DFT results

## Ir(111)-(2×2) with 0.25 ML of O in fcc sites, surface Ir atom (bonded to O and 9 Ir, and to O of the adsorbate; 1.1 Å below the adsorbate-free surface's top heavy atom; one of 2 alike) beside intact adsorbed O3, coverage 0.98 per nm²
PBEsol ΔSCF on r²SCAN+rVV10 geometries results
remark: at best metastable, as a reacted form is lower
Ir 4f7/2 core-level binding energy (CLBE, Fermi-level reference, aligned to one measured peak): 60.98 eV
XPS chemical shift of Ir 4f7/2 from the substrate component: 0.17 eV